Computed values

compound, space group, case, method, result, measured
Ag2CdSiTe4, I-42m, -, DD-RSH-CAM with spin-orbit coupling, theoretical difference between the lowest direct and fundamental band gaps (E_dir − Eg) in DD-RSH-CAM 0.00 eV, -
ordered W0.875Mo0.125Se2, P-6m2, -, perturbation theory (r2SCAN), ε∞ used in AMSET 11.9, -
Nb4SiC3, P63/mmc, -, r²SCAN, shear modulus μ 136 GPa; tensile modulus 345 GPa, -
SrMg2N2, P-3m1, carriers: electrons, "HSE06 without spin-orbit coupling, at 300 K", n-type DOS effective mass md* from non-SOC HSE06 bands 0.24 m0, -
Sn2SiTe6, C2/c, -, "AMSET without the carriers' screening of phonons (r2SCAN's bands fitted to HSE06's, with spin-orbit coupling)", "μh (AMSET, 600 K) 14 cm²/(V s); peak thermoelectric power factor (PF) for holes calculated with AMSET at 600 K 3.1 μW/(cm K²); AMSET thermopower at 600 K for 10¹⁹ cm⁻³ hole doping 324 μV/K; p-type zT_max at 600 K for an assumed κ_lat 0.17; hole mobility μh at 600 K along the second-highest-mobility axis (AMSET) 11 cm²/(V s); Fröhlich scattering rate for holes in the pristine material at 600 K 121.2 per ps", -
ordered Ga0.875Al0.125P, F-43m, -, HSE, theoretical E_gap 2.26 eV, -
alpha-GeS, -, temperature: 300, "Boltzmann equation in PET-OMAD, on a structure that the potential relaxed and DFT didn't", "off-diagonal share of the lattice thermal conductivity at 300 K in an MLIP-based BTE calculation 4.00 %; 4ph share of the total scattering rate of heat-carrying phonons at 300 K (phonon BTE with an ML potential) 11.0 %; Λ at κ_cum/κL = 0.5 (MLP-based phonon BTE, 300 K) 12.4 nm; a-axis lattice thermal conductivity at 300 K (BTE, machine-learned potential) 1.48 W/m·K; bb component of the lattice thermal conductivity tensor at 300 K (BTE with MLIP force constants) 5.71 W/m·K; c-axis lattice thermal conductivity at 300 K from the Boltzmann transport equation with a machine-learned potential 2.17 W/m·K", "thermal conductivity = 2 W/(m K) (single crystal, 298 K, approximate)"
Mg5SeS4, I4/mmm, -, "strained cells' levels (r2SCAN, without spin-orbit coupling)", deformation potential Ξ of the conduction band 1.7 eV, -
NiPdSn4, P4/mmm, -, r²SCAN, magnetic moment per atom 0.00 Bohr magnetons per atom, -
Ti3SnN2, P63/mmc, -, r²SCAN, calculated density 6.37 g cm⁻³; energy relative to competing phases 33 meV atom⁻¹; cohesive energy per atom 5.88 eV per atom; density of states at the Fermi energy 0.60 per eV per atom, -
In5GeSb3Te, P1, -, r2SCAN+rVV10, "max. principal κL (300 K, BTE, r2SCAN) 5.99 W/m·K", -
Ca2Ni2Cu, Immm, -, r2SCAN+rVV10, energy width of the hyperbolic regime 0.00 eV; metric chroma (C*) 1; CIE 1976 lightness (L*) 76; a* 1; CIELAB yellow-blue coordinate b* -1; lowest of the three principal plasma energies 3.44 eV, -
(105)-oriented BiZr2O2 surface, I4/mmm, -, r²SCAN, surface energy per unit area 0.94 J/m², -
SbTe2S6, C2/m, -, vdW-DF-cx, calculated density 4.40 g cm⁻³; energy relative to competing phases 61 meV atom⁻¹; density of states at the Fermi energy 0.37 per eV per atom, -
MgAgIn2, P4/mmm, -, r²SCAN, atomic volume 21.4 A^3/atom, -
Tc2Si, Pnma, -, r²SCAN, formation energy per atom -0.24 eV per atom, -
CdAl2O4, R-3, -, r2SCAN0, high-frequency relative permittivity 2.71; lowest optical phonon frequency at Γ 55 cm-1; highest Γ-point phonon frequency including LO–TO splitting 959 cm-1, -
Sc5SbTe4, R-3m, gap: HSE06, "r2SCAN+rVV10, with independent particles", "thickness giving an optical density (OD) of 3 at a wavelength of 193 nm 51 nm; n (film, λ = 193 nm) 1.91; extinction coefficient k of the film at 193 nm 2.09", -
Zn2PbGeAs4, I-4, -, Boltzmann equation in r2SCAN, r2SCAN BTE coherent share of κ_lat at 300 K 0.89 %; r2SCAN BTE mode-averaged phonon linewidth normalized by frequency at 300 K 1.05 %, -
PbSb2Te4, R-3m, -, r2SCAN+rVV10, calculated density 6.87 g cm⁻³; energy relative to competing phases 7 meV atom⁻¹; cohesive energy per atom 2.90 eV per atom, -
(10-12)-oriented D88 Ti5Si3 surface, -, -, r²SCAN, surface energy per unit area 2.14 J/m², -
SiBr2Cl, C2/m, -, perturbation theory (r2SCAN), ε∞ used in AMSET 2.9, -
TaRu3, Pm-3m, -, r²SCAN, formation energy per atom -0.20 eV per atom, -
Al2WO6, P-31m, -, G0W0 with spin-orbit coupling, theoretical E_gap 4.06 eV, -
t-LaVO4, -, -, the Bethe-Salpeter equation for an X-ray absorption spectrum (on r2SCAN's bands), O K-edge XANES first-peak cross section (BSE) 1.99 Mb, -
Al2SiSe, I-42d, -, HSE06+D3, theoretical E_gap 1.70 eV, -
SrNiF4, Cmc21, -, r2SCAN+U, atomic volume 13.4 A^3/atom, -
Y5Zr3N8, R-3m, -, "phonons alone in r2SCAN, at 300 K", conduction-electron mean free path at 300 K calculated with r2SCAN plus any correction for spin-orbit interaction 9.9 nm; electron-phonon resistivity ρe-ph at T = 300 K 14.99 uOhm cm, -
SrCa2Si6, C2/m, -, r²SCAN, B0 64 GPa, -
(001)-oriented Ho2Pt8B surface, Pm, -, r²SCAN, surface energy per unit area 1.38 J/m², -
(0001)-oriented Tm3MgIr4 surface, R-3m, -, r²SCAN, surface energy per unit area 2.01 J/m², -
T1-Mo5Si3, -, -, r2SCAN+rVV10, energy width of the hyperbolic regime 0.00 eV; metric chroma (C*) 4; CIE 1976 lightness (L*) 78; a* 2; CIELAB yellow-blue coordinate b* -3; lowest of the three principal plasma energies 3.30 eV, -